Simulation summary

HISS gives HfNbIr4Zn2 [P4/mmm] a theoretical band-gap energy of 0.00 eV.
DFT-PBEsol predicts that ZrMn<sub>2</sub>As<sub>2</sub> [I4/mmm, tetragonal] has a theoretical band-gap energy of 0.00 eV.
DFT (LDA) predicts that Ca<sub>3</sub>AlN<sub>3</sub> [P4/mmm, tetragonal] (-1% uniaxial strain along [001]) has a theoretical band-gap energy of 0.00 eV.
DFT-HSE06 gives CsAlTe<sub>2</sub> [C2, monoclinic] a theoretical band-gap energy of 2.97 eV.
optPBE-vdW gives YLu<sub>3</sub>S<sub>8</sub> [P1, triclinic] a theoretical band-gap energy of 1.94 eV.
DFT-HSE06 predicts that Zr<sub>3</sub>CoZn<sub>2</sub> [P4/mmm, tetragonal] (remark: not the ground state; doubtful) has a theoretical band-gap energy of 0.00 eV.
HSEsol predicts that HfNi<sub>2</sub>Si<sub>2</sub> [I4/mmm, tetragonal] has a theoretical band-gap energy of 0.00 eV.
DFT-HSE06 gives ZrRh [Pnma, orthorhombic] (on the lattice of ZrAl) a theoretical band-gap energy of 0.00 eV. When unstrained ZrRh (phase not stated) is measured, the band gap is 0 eV (a metal, no gap).
PBE0 predicts that 1T-HfSe<sub>2</sub> [P-3m1, trigonal] (+3% shear strain between [1-100] and [0001]) has a theoretical band-gap energy of 1.79 eV. In experiments on unstrained HfSe2 (P-3m1), the band gap is 1.1 eV.
DFT-r2SCAN gives MgAg<sub>2</sub>GeO<sub>4</sub> [I-4, tetragonal] a theoretical band-gap energy of 0.82 eV.
MS2 predicts that HfTiAuCu [P4mm] has a theoretical band-gap energy of 0.00 eV.
DFT-HSE06 predicts that MgMnCu4Si2S8 [Pm] has a theoretical band-gap energy of 2.81 eV.
PBEsol0 predicts that PbFCl-type BaHCl has a theoretical band-gap energy of 5.10 eV.
PBEsol+SOC predicts that Ga2AlPAs2 [P3m1] has a theoretical band-gap energy of 0.97 eV.
DFT-HSE06 gives SnSiGe2 [Pmm2] a theoretical band-gap energy of 0.17 eV.
DFT-HSE06 predicts that InGa<sub>5</sub>P<sub>3</sub>Sb<sub>3</sub> [P3m1, trigonal] (-3% biaxial strain in the (11-20) plane, other dimensions held) has a theoretical band-gap energy of 0.26 eV.